Calculated properties

We ran PBEsol ΔSCF on r2SCAN+rVV10 geometries on an N atom (bonded to O and Co) of intact adsorbed Co(CO)3(NO) on Ru(0001)-p(2×2)-O (θ = 1/4, hcp sites) (adsorption density 0.99 nm⁻²) (remark: its lab check passed, but had no case like this) and found that its core-level N 1s binding energy (from the Fermi level, calibrated to one measured line) is 400.43 eV. We ran r2SCAN+rVV10 on one Ar atom in amorphous CaMgSi2O6 (at one cell's bottleneck, in a ring of 1 Ca, 2 Mg, 3 Si and 6 O atoms, centred 1.53 Å from the nearest atom of the undisturbed glass, closest contact Ar to O 2.50 Å) (remark: not checked against measurements; a learned potential made the glass; bonds of the glass change) and found that its barrier to permeation (highest point of the easiest path through the glass, relative to the free gas) is 3.38 eV, its barrier to diffusion (highest point of the easiest path through the glass, relative to the lowest site) is 2.73 eV and its zero-point correction to the barrier to permeation is 0.03 eV. We ran ωB97M-V//ωB97X-D3(BJ) on the gas-phase abstraction Ru(dmbd)(CO)3 + Br → Ru(CH3C(CH2)C(CH2)CH2)(CO)3 + HBr (dmbd: 2,3-dimethylbutadiene) (remark: this method missed its lab check on activation energies; the saddle lies below the separated products) and found that its activation enthalpy at 298 K (from separated reactants, doublet path) is 26.8 kJ/mol. When the reaction O-H* + AlEt3 → O-AlEt2* + C2H6 (first ligand exchange) on hydroxylated monoclinic ZrO2(-111), with 4.5 bridging OH per nm² (1.33 nm² cell) is calculated with transition-state theory on RPBE//r2SCAN+rVV10 (remark: r2SCAN+rVV10 missed its lab check on barriers), the log10 of the rate constant of crossing the barrier in s⁻¹ (from the adsorbed state, 100 °C) is 2.5, the log10 of the rate constant of crossing the barrier in s⁻¹ (from the adsorbed state, 200 °C) is 4.6, the log10 of the rate constant of crossing the barrier in s⁻¹ (from the adsorbed state, 300 °C) is 5.9 and the log10 of the rate constant of crossing the barrier in s⁻¹ (from the adsorbed state, 400 °C) is 6.8. We ran r2SCAN molecular dynamics on the recoil ejection of SiF from the surface of α-cristobalite SiO2(101) with 4.9 F per nm² (kick 50° from the outward normal at a random open azimuth to the group SiF as a whole, which has 3 Si-O bonds to the surface and whose Si lies 1.45 Å below the highest atom, 1.63 nm² cell at 0 K, one trajectory after a recoil of 29.55 eV) and found that its magnetic moment within the SiF's atomic spheres (at 90.76 fs) is 0.10 μB. When hydrogen at an interstitial site paired with boron substituting for silicon in zincblende silicon carbide (3C polytype, charge 0, C3v symmetry, local vibrational mode: the 2nd highest of 2, in a phonon gap) is calculated with HSE06 at r2SCAN's lattice (remark: its lab check passed, but had no case like this), the harmonic wavenumber is 666 cm-1. We ran RPBE//r2SCAN+rVV10 on the reaction H* + H* → H2(g) (recombinative desorption) at two bonded surface atoms (In-H and P-H) on otherwise clean InP(111)A-2×2 (1.80 nm² cell) (remark: not checked against measurements) and found that its reaction energy (to the separated products) is -0.12 eV, its reaction energy (to the adsorbed products, before desorption) is -0.09 eV and its desorption energy of the gaseous product is -0.03 eV. When the reaction Mo(CH2CHCH2)Cp(CO)2* → Mo(cyclo[CCHCHCHCH])(CH2CHCH2)(CO)2* + H* on Mo(321) precovered with 1.8 CH2CHCH2 per nm² (slab area 1.67 × 10⁻¹⁴ cm² per cell) is calculated with optB88-vdW//rev-vdW-DF2 (remark: the same calculation in rev-vdW-DF2 missed its lab check on clean surfaces' barriers; the layer rearranges into a higher form than its reference, and a lower one may exist; the search may have missed a lower arrangement of the layer), the energy of the transition state relative to the gas-phase reactant is -3.62 eV and the energy of the transition state less that on the clean surface, both relative to the gas is 0.54 eV. When the aqueous cleavage of the W-O bond of WO2(OH)-OWO2OH (a cluster model of WO3) by water (1 further explicit water, in pure water, hydrolysis) is calculated with ωB97M-V/SMD//B3LYP-D4 (remark: this method missed its lab check; the metal has fewer neighbors than in many solids, so may react far more easily than its film; the metal may hold too few waters; ωB97M-V's barriers on metals are below measured ones; forms with a further bridge, which can be much lower, were left out), the Gibbs energy barrier at 25 °C (largest rise from the reactants or any minimum reached first) is 34.2 kJ/mol and the log10 of the Eyring rate per bond in s⁻¹ (25 °C, in pure water) is 6.8. When the ligand transfer F* + BF2Cl → Cl* + BF3, which hands Cl to a top Hf atom (originally bonded to 6 F) on HfF4(100) (periodic surface cell, 1.52 nm² in area) is calculated with rev-vdW-DF2//r2SCAN+rVV10 (remark: not checked against measurements), the adsorption energy before reaction (negative if bound) is -0.44 eV, the reaction energy (from the separated reactants to the separated products) is -0.34 eV, the reaction energy (from the separated reactants to the adsorbed products, before desorption) is -0.42 eV and the desorption energy of the gaseous product is 0.07 eV. We ran RPBE//rev-vdW-DF2 on TiCp2 adsorbed on Si-terminated C49-TiSi2(021) (axes a < c < b) (remark: the same calculation in rev-vdW-DF2 missed its lab check; the surface itself rearranges) and found that its formation energy (against Ti(s), CH4(g) and H2(g)) is 11.60 eV. We ran HSE06 ΔSCF on r2SCAN+rVV10 geometries on a C atom (in C2H5; bonded to 3 H and C, and to Al of the surface) of reacted ZnEt2 (split into C2H5Zn (on F) and C2H5 (on Al)) on AlN(0001) with 3/4 ML of F (1 ML = one per top-layer Al atom) (adsorption density 1.00 nm⁻²) (remark: not checked against measurements; the slab has an unscreened polarization field; other products may be lower) and found that its core-level C 1s binding-energy shift (relative to C bonded to 3 H and C in gaseous ZnEt2) is 0.52 eV. We ran binary-encounter-Bethe (BEB) theory on Hartree-Fock orbitals with an ωB97M-V threshold on gaseous TiCl4(NMe3) (name: tetrachloro(trimethylamine)titanium) (remark: not checked against measurements) and found that its total electron-impact ionization cross section at 12 eV is 0.255 Å² and its total electron-impact ionization cross section at 15 eV is 2.22 Å². When the dissociation of MoO2(HBr)(NH2)Br* into MoO2(NH2)Br* and HBr* on Mo/N-terminated β-Mo2N(001) is calculated with harmonic transition-state theory on optB88-vdW//rev-vdW-DF2 (remark: the same calculation in rev-vdW-DF2 missed its lab check on barriers; the program warned about an electronic state; no saddle was found on the path), the log10 of the forward rate constant in s⁻¹ (200 °C) is 10.8, the log10 of the forward rate constant in s⁻¹ (300 °C) is 11.5, the log10 of the forward rate constant in s⁻¹ (400 °C) is 12.0 and the log10 of the backward rate constant in s⁻¹ (300 °C, per site at unit coverages) is 10.0. When the gas-phase abstraction AlF3 + GeH3 → AlF2 + GeH3F is calculated with PW6B95-D3(BJ)//ωB97X-D3(BJ), the reaction enthalpy at 298 K is 106.4 kJ/mol. When the gas-phase ligand exchange Ru(EtCp)(dmpd) + AlCl3 → Ru(EtCp)Cl + Al(dmpd)Cl2 (dmpd: 2,4-dimethylpentadienyl) is calculated with ωB97X-D3(BJ), the Ru-C distance (reacting bond in the first reactant) is 2.13 Å, the Ru-C Mayer bond order (reacting bond in the first reactant) is 2.96, the Hirshfeld charge on the Ru in the first reactant is 0.34 e, the Al-Cl distance (reacting bond in the second reactant) is 2.07 Å, the Al-Cl Mayer bond order (reacting bond in the second reactant) is 1.27 and the Hirshfeld charge on the Al in the second reactant is 0.54 e.